DFT results

Crystal, Symmetry, System, Theory, Theoretical smallest direct gap [eV], experiment
monoclinic La₂ScAlO₆, P2₁/c, -, r2SCANh, 5.948, -
Sn3S4Se2, -, "sheet, +0.75% uniaxial strain in its plane, at right angles to a shortest lattice vector", DFT (PBEsol), 0.964, -
tetragonal strontium lanthanum gallate (SrLaGaO₄), I4mm, -, HSE06@PBE, 5.465, -
cubic barium zirconate, -, [111] axis strained uniaxially by +1%, GW (G₀W₀@PBE), 4.702, "unstrained BaZrO3 (cubic perovskite, Pm-3m): smallest direct gap 5.3 eV (Gamma-Gamma)"
orthorhombic ZrSi₂O₆, C222, +1.5% (001) biaxial strain, PBE0@PBE, 7.708, -
tetragonal Al₄P₃As, I4̄2m, "under biaxial strain of +1% in the (001) plane, other dimensions fixed", HSE06@PBE, 2.194, -
trigonal Cd₃SeTe₂, P3m1, -, DFT (PBEsol), 0.215, -
monoclinic HfZrN₂O, Cm, +3% (010) biaxial strain, HSE06@PBE, 3.208, -